DFT results

Q: What does DFT (r2SCAN) give for cubic perovskite calcium tin oxide (spin-paired calculation)?
A: The theoretical band gap is 2.58 eV.
Experiment gives CaSnO3 (perovskite, Pnma) an optical gap of 4.44 eV.

Task: estimate the DFT (r2SCAN) result for the (10-11) face of rhombohedral Ba2MgC6O6N6 (No. 148) (remark: perhaps lowered by a distortion).
Answer: surface energy 0.51 J/m²

Task: estimate the DFT (r2SCAN) result for the (101) face of bct tin (No. 139).
Answer: work function 4.04 eV
In experiments on Sn (I41/amd), the work function is 4.35 eV.

Q: What does DFT (r2SCAN) give for orthorhombic barium praseodymium gallium sulfide Ba2PrGaS5 (No. 46)?
A: The shear modulus is 31 GPa and the Young's modulus is 78 GPa.

Q: What does derived from HSE06, and from the study of doping limits (r2SCAN, against HSE06's band edges) give for monoclinic Ba2GeAs2 (No. 14)?
A: The span between the two doping limits is 1.86 eV.

Q: What does r2SCAN+U give for orthorhombic nickel platinum oxide NiPt3O6 (No. 65)?
A: The shear modulus is 75 GPa and the Young's modulus is 202 GPa.

Task: estimate the RPBE result for the (001) surface of PrNiSi2 (Cmcm) (slab: large).
Answer: adsorption energy of S by RPBE -1.81 eV

Task: estimate the DFT (r2SCAN) result for hexagonal intermetallic Li2SmAu3 (No. 194).
Answer: shear modulus 20 GPa and Young's modulus 55 GPa

Q: What does r2SCAN+rVV10 give for BaSb2O4 (C2/m)?
A: The theoretical band gap is 3.35 eV.

Task: estimate the DFT (r2SCAN) result for monoclinic magnesium aluminum oxide Mg7Al22O40 (No. 8).
Answer: electronic permittivity by r2SCAN 2.95

Task: estimate the r2SCAN+rVV10 result for rhombohedral lanthanum tungsten oxide La6WO12 (No. 148).
Answer: theoretical band gap 3.55 eV

Task: estimate the r2SCAN+rVV10 result for the (001) surface of In31TcTe16Se32 (Cm).
Answer: surface energy 0.42 J/m²

Task: estimate the DFT (r2SCAN) result for the (10-11) face of hexagonal perovskite Ba3MgSb2O9 (remark: perhaps lowered by a distortion).
Answer: surface energy 1.17 J/m²

Q: What does hybrid DFT (HSE06) give for rhombohedral CuGePS (No. 160)?
A: The theoretical least direct gap is 0.66 eV, the theoretical band gap with spin-orbit coupling is 0.65 eV, the density is 4.37 g/cm³ and the energy above competing phases is -14 meV/atom.

Q: What does r2SCAN+rVV10 give for monoclinic La3SbS6 (No. 4)?
A: The net magnetic moment is 0.00 μB per atom.

Task: estimate the RPBE result for Mg13Pt2 (P-1) (compare: mixture).
Answer: volume in RPBE 22.28 Å³ per atom and formation energy in RPBE -0.273 eV per atom

Q: What does DFT (r2SCAN) give for tetragonal trisodium vanadate (Na3VO4) (No. 121)?
A: The volume is 14.6 Å³ per atom.

Q: What does hybrid DFT (HSE06) give for FeSbSe (P21/c)?
A: The complexity factor of the holes in HSE06 is 5.5, the hole mass in HSE06, in the lightest direction is 0.39 mₑ, the hole mass in HSE06, in the heaviest direction is 2.06 mₑ, the least vertical distance from the holes' band to the next, near its edge, in HSE06 is 0.03 eV, the assured complexity factor of the holes in HSE06 is 2.1 and the assured density-of-states mass of the holes in HSE06 is 1.28 mₑ.

Q: What does the study of adsorption in HSE06 (starting from r2SCAN's structures) give for the (010) surface of MgZn3O4 (Cm)?
A: The adsorption energy of H2O by HSE06 is -1.41 eV.

Q: What does DFT (r2SCAN) give for the (100) face of orthorhombic intermetallic Y3Mg2Ru (No. 65)?
A: The surface energy is 1.04 J/m².

Q: What does DFT (r2SCAN) give for the (001) face of monoclinic intermetallic Dy2Cu3Ga (No. 8)?
A: The surface energy is 1.20 J/m².

Task: estimate the r2SCAN+rVV10 result for monoclinic indium gallium nitride InGa3N4 (No. 8).
Answer: bulk modulus 181 GPa

Task: estimate the DFT (r2SCAN) result for Ac2CdTl (Fm-3m).
Answer: density 9.27 g/cm³, energy above competing phases 15 meV/atom, cohesive energy 2.97 eV/atom and states at Fermi level 0.61 per eV per atom

Task: estimate the DFT (r2SCAN) result for the (151) surface of YMnB (Cmcm).
Answer: work function 2.48 eV

Task: estimate the r2SCAN+rVV10 result for the (001) surface of La3BiO2 (C2/m).
Answer: surface energy 0.60 J/m²

Task: estimate the DD-r2SCANH with spin-orbit coupling result for tetragonal copper indium tin sulfide CuInSnS4 (No. 82).
Answer: excess of the least direct gap over the band gap by DD-r2SCANH 0.00 eV

Q: What does DFT-PBEsol give for the (213) face of tetragonal intermetallic NiRh3 (No. 139)?
A: The work function is 5.00 eV.

Task: estimate the r2SCANh result for tetragonal Mg8Hg7CdZn16S32 (No. 111).
Answer: volume 21.7 Å³ per atom

Q: What does DFT (r2SCAN) give for hcp Hf (P63/mmc)?
A: The mean surface energy of the equilibrium shape is 2.009 J/m², the share of the equilibrium shape on its main form of face is 44 %, the flatness of the equilibrium shape is 1, the elongation of the equilibrium shape is 1.02, the sphericity of the equilibrium shape is 0.97 and the formation energy of a 5 nm particle is 0.346 eV per atom.

Q: What does r2SCAN+rVV10 give for Bi6TiO8(PO4)2 (C2)?
A: The bulk modulus is 74 GPa.

Task: estimate the DFT (r2SCAN) result for orthorhombic scandium hafnium nitride Sc2Hf3N4 (No. 71).
Answer: density 9.85 g/cm³, energy above competing phases 60 meV/atom, cohesive energy 6.98 eV/atom and states at Fermi level 0.23 per eV per atom

Q: What does DFT (r2SCAN) give for neutral Vac_{N} in orthorhombic hafnium iridium nitride Hf6IrN4 (No. 63) (N-rich regime)?
A: The formation energy is 3.71 eV.